Calculated properties

| Formula | Symmetry | Method | Result |
|---|---|---|---|
| EuHg | Pm-3m | r²SCAN | mean Bader effective charge Q$_B$ of Eu 1.22 e; mean Bader effective charge Q$_B$ of Hg -1.22 e |
| Co$_2$MnO$_6$ (cobalt manganese oxide) | P$\bar{1}$, No. 2 | r2SCAN+U+rVV10 | mean Bader effective charge Q$_B$ of Co 1.68 e; mean Bader effective charge Q$_B$ of Mn 2.00 e; mean Bader effective charge Q$_B$ of O -0.89 e |
| C8H10BLiO10 | P-1 | r2SCAN+rVV10 | mean Bader effective charge Q$_B$ of Li 0.92 e; mean Bader effective charge Q$_B$ of H 0.04 e; mean Bader effective charge Q$_B$ of B 2.42 e; mean Bader effective charge Q$_B$ of C 1.11 e; mean Bader effective charge Q$_B$ of O -1.26 e |
| intermetallic Ca$_2$Pt$_3$AuSn$_4$ | P$\bar{4}$m2, No. 115 | r²SCAN | mean Bader effective charge Q$_B$ of Ca 1.47 e; mean Bader effective charge Q$_B$ of Pt -1.38 e; mean Bader effective charge Q$_B$ of Au -0.88 e; mean Bader effective charge Q$_B$ of Sn 0.52 e |
| K2ScHBr6 | P-1 | r2SCAN+rVV10 | mean Bader effective charge Q$_B$ of K 0.86 e; mean Bader effective charge Q$_B$ of Sc 1.92 e; mean Bader effective charge Q$_B$ of H 0.26 e; mean Bader effective charge Q$_B$ of Br -0.65 e |
| Y$_2$NiP (yttrium nickel phosphide) | Amm2, No. 38 | r²SCAN | mean Bader effective charge Q$_B$ of Y 1.60 e; mean Bader effective charge Q$_B$ of Ni -1.40 e; mean Bader effective charge Q$_B$ of P -1.80 e |
| FeAgSb6 | C2/m | r2SCAN+rVV10 | mean Bader effective charge Q$_B$ of Fe -0.07 e; mean Bader effective charge Q$_B$ of Ag -0.23 e; mean Bader effective charge Q$_B$ of Sb 0.05 e |
| MgGa$_2$Ge$_2$ (magnesium gallium germanide) | P$\bar{3}$m1, No. 164 | r²SCAN | mean Bader effective charge Q$_B$ of Mg 1.58 e; mean Bader effective charge Q$_B$ of Ga 0.32 e; mean Bader effective charge Q$_B$ of Ge -1.11 e |
| Pt$_4$Cu$_3$Si (platinum copper silicide) | I4/mmm, No. 139 | r²SCAN | mean Bader effective charge Q$_B$ of Pt -0.60 e; mean Bader effective charge Q$_B$ of Cu 0.39 e; mean Bader effective charge Q$_B$ of Si 1.22 e |
| intermetallic BaAg$_2$Ga | R$\bar{3}$m, No. 166 | r²SCAN | mean Bader effective charge Q$_B$ of Ba 1.26 e; mean Bader effective charge Q$_B$ of Ag -0.55 e; mean Bader effective charge Q$_B$ of Ga -0.17 e |
| ScFe4P12 | Im-3 | r²SCAN | mean Bader effective charge Q$_B$ of Sc 1.72 e; mean Bader effective charge Q$_B$ of Fe 0.26 e; mean Bader effective charge Q$_B$ of P -0.23 e |
| FeV$_2$S$_4$ (iron vanadium sulfide) | P1, No. 1 | r²SCAN | mean Bader effective charge Q$_B$ of Fe 1.16 e; mean Bader effective charge Q$_B$ of V 1.48 e; mean Bader effective charge Q$_B$ of S -1.03 e |
| Y$_8$GeTe$_4$S$_3$ | R$\bar{3}$m, No. 166 | r2SCAN+rVV10 | mean Bader effective charge Q$_B$ of Y 1.68 e; mean Bader effective charge Q$_B$ of Ge -2.27 e; mean Bader effective charge Q$_B$ of Te -1.44 e; mean Bader effective charge Q$_B$ of S -1.80 e |
| Fr$_2$In$_2$As$_2$O | C2/m, No. 12 | r2SCAN+rVV10 | mean Bader effective charge Q$_B$ of Fr 0.76 e; mean Bader effective charge Q$_B$ of In 0.98 e; mean Bader effective charge Q$_B$ of As -1.08 e; mean Bader effective charge Q$_B$ of O -1.34 e |
| intermetallic Sr$_6$NiGa | Amm2, No. 38 | r²SCAN | mean Bader effective charge Q$_B$ of Sr 0.47 e; mean Bader effective charge Q$_B$ of Ni -1.50 e; mean Bader effective charge Q$_B$ of Ga -1.31 e |
| intermetallic CrPdAu$_6$ | P4/mmm, No. 123 | r²SCAN | mean Bader effective charge Q$_B$ of Cr 1.04 e; mean Bader effective charge Q$_B$ of Pd 0.06 e; mean Bader effective charge Q$_B$ of Au -0.18 e |
| La$_2$Pd$_3$AlSi$_4$ (lanthanum palladium aluminum silicide) | P$\bar{4}$m2, No. 115 | r²SCAN | mean Bader effective charge Q$_B$ of La 1.55 e; mean Bader effective charge Q$_B$ of Pd -1.12 e; mean Bader effective charge Q$_B$ of Al 1.62 e; mean Bader effective charge Q$_B$ of Si -0.34 e |
| FrGdS$_4$ (francium gadolinium sulfide) | P4/nbm, No. 125 | r2SCAN+rVV10 | mean Bader effective charge Q$_B$ of Fr 0.82 e; mean Bader effective charge Q$_B$ of Gd 1.90 e; mean Bader effective charge Q$_B$ of S -0.68 e |
| TmFe4Al8 | #139 | r²SCAN | mean Bader effective charge Q$_B$ of Tm 1.47 e; mean Bader effective charge Q$_B$ of Fe -2.05 e; mean Bader effective charge Q$_B$ of Al 0.84 e |
| intermetallic La$_2$Cu$_2$Sn | Cmmm, No. 65 | r²SCAN | mean Bader effective charge Q$_B$ of La 1.36 e; mean Bader effective charge Q$_B$ of Cu -0.78 e; mean Bader effective charge Q$_B$ of Sn -1.16 e |
| MgAs$_2$O$_4$ | P4$_2$/mbc, No. 135 | r²SCAN | mean Bader effective charge Q$_B$ of Mg 1.76 e; mean Bader effective charge Q$_B$ of As 1.79 e; mean Bader effective charge Q$_B$ of O -1.34 e |
| La$_2$Ni$_3$IrSi$_4$ (lanthanum nickel iridium silicide) | P$\bar{4}$m2, No. 115 | r²SCAN | mean Bader effective charge Q$_B$ of La 1.53 e; mean Bader effective charge Q$_B$ of Ni -0.60 e; mean Bader effective charge Q$_B$ of Ir -1.76 e; mean Bader effective charge Q$_B$ of Si 0.12 e |
| intermetallic Hf$_2$MoCo | P4/mmm, No. 123 | r²SCAN | mean Bader effective charge Q$_B$ of Hf 1.18 e; mean Bader effective charge Q$_B$ of Mo -1.13 e; mean Bader effective charge Q$_B$ of Co -1.23 e |
| Sc2AsP | P63/mmc | r²SCAN | mean Bader effective charge Q$_B$ of Sc 1.69 e; mean Bader effective charge Q$_B$ of As -1.61 e; mean Bader effective charge Q$_B$ of P -1.77 e |
| BaSbO$_3$ | R$\bar{3}$, No. 148 | r²SCAN | mean Bader effective charge Q$_B$ of Ba 1.60 e; mean Bader effective charge Q$_B$ of Sb 2.50 e; mean Bader effective charge Q$_B$ of O -1.37 e |
| praseodymium monoxide (PrO) | Fm$\bar{3}$m, No. 225 | r²SCAN | mean Bader effective charge Q$_B$ of Pr 1.53 e; mean Bader effective charge Q$_B$ of O -1.53 e |
| Ti$_{13}$Te$_{24}$ (titanium telluride) | P$\bar{1}$, No. 2 | r2SCAN+rVV10 | mean Bader effective charge Q$_B$ of Ti 1.46 e; mean Bader effective charge Q$_B$ of Te -0.79 e |
| BaCuF$_5$ (barium copper fluoride) | C2/m, No. 12 | r²SCAN | mean Bader effective charge Q$_B$ of Ba 1.75 e; mean Bader effective charge Q$_B$ of Cu 1.73 e; mean Bader effective charge Q$_B$ of F -0.70 e |
| intermetallic Mg$_5$PdZn$_2$ | I4/mcm, No. 140 | r²SCAN | mean Bader effective charge Q$_B$ of Mg 1.45 e; mean Bader effective charge Q$_B$ of Pd -3.36 e; mean Bader effective charge Q$_B$ of Zn -1.95 e |
| Tl$_2$ThSe$_3$ (thallium thorium selenide) | C2/m, No. 12 | r2SCAN+rVV10 | mean Bader effective charge Q$_B$ of Tl 0.55 e; mean Bader effective charge Q$_B$ of Th 2.22 e; mean Bader effective charge Q$_B$ of Se -1.10 e |
| intermetallic V$_4$Ru$_4$Rh$_5$ | I4/m, No. 87 | r²SCAN | mean Bader effective charge Q$_B$ of V 1.17 e; mean Bader effective charge Q$_B$ of Ru -0.41 e; mean Bader effective charge Q$_B$ of Rh -0.61 e |
| cubic rubidium manganese trichloride | - | r2SCAN+U | mean Bader effective charge Q$_B$ of Rb 0.89 e; mean Bader effective charge Q$_B$ of Mn 1.47 e; mean Bader effective charge Q$_B$ of Cl -0.79 e |